First-principles data

compound; system; theory; remark; result
cyclopentadienyl transfer from adsorbed Al(CH3CH(CH2)CH3)(Cp) to the Al/Ru-terminated RuAl(110) surface to leave adsorbed Al(CH3CH(CH2)CH3); -; rev-vdW-DF2; -; "Al-C distance in the transition state (breaking bond) 2.80 Å; magnitude of the transition state's imaginary frequency (rigid slab) 118 cm-1; net Bader charge on the adsorbate in the transition state 0.26 e; zero-point correction to the forward barrier -0.02 eV"
reaction Al(CH3CH(CH2)CH3)2(Me-amd)* → Al(CH3CH(CH2)CH3)(Me-amd)* + CH3CH(CH2)CH3* on Al-terminated NiAl(100); Me-amd: N,N'-dimethylacetamidinate; rev-vdW-DF2; the saddle is mainly another motion than the bond's breaking; "Al-C distance in the transition state (breaking bond) 2.20 Å; magnitude of the transition state's imaginary frequency (rigid slab) 57 cm-1; zero-point correction to the forward barrier -0.02 eV"
reaction Al(CH3)3* → Al(CH3)2* + CH3* on Rh(211) precovered with 1.7 hfac per nm²; 1.78 nm² cell, hfac: hexafluoroacetylacetonate; rev-vdW-DF2; "the layer has a lower arrangement that the search missed; the layer rearranges into a higher form than its reference, and a lower one may exist; the search may have missed a lower arrangement of the layer"; "Al-C distance in the transition state (breaking bond) 3.31 Å; magnitude of the transition state's imaginary frequency (rigid slab) 51 cm-1; net Bader charge on the adsorbate in the transition state 1.00 e; zero-point correction to the forward barrier 0.00 eV"
AlH(CH3)2(ads) → AlH(CH3)(ads) + CH3(ads) on Al-terminated CuAl2(001) (θ phase) precovered with 2.2×10¹⁴ dmap per cm²; 1.83 nm² cell, dmap: 1-dimethylamino-2-propoxide; rev-vdW-DF2; "the surface itself rearranges; the layer rearranges into a higher form than its reference, and a lower one may exist"; "Al-C distance in the transition state (breaking bond) 2.50 Å; magnitude of the transition state's imaginary frequency (rigid slab) 153 cm-1; net Bader charge on the adsorbate in the transition state -1.36 e; zero-point correction to the forward barrier -0.06 eV"
surface reaction Al(CH3)2ClI* + Cu* → Al(CH3)ClI* + Cu(CH3)* on η2-CuAl(001) (setting b < c < a) with a mixed Al/Cu surface termination; -; rev-vdW-DF2; -; "Al-C distance in the transition state (breaking bond) 2.40 Å; C-Cu distance in the transition state (forming bond) 2.00 Å; magnitude of the transition state's imaginary frequency (rigid slab) 201 cm-1; net Bader charge on the adsorbate in the transition state -1.08 e; zero-point correction to the forward barrier -0.03 eV"
Al(CH3CH(CH2)CH3)Br* ⟶ AlBr* + CH3CH(CH2)CH3* over the Al termination of D023-type ZrAl3(110); -; rev-vdW-DF2; -; "Al-C distance in the transition state (breaking bond) 2.44 Å; magnitude of the transition state's imaginary frequency (rigid slab) 28 cm-1; net Bader charge on the adsorbate in the transition state -0.82 e; zero-point correction to the forward barrier -0.02 eV"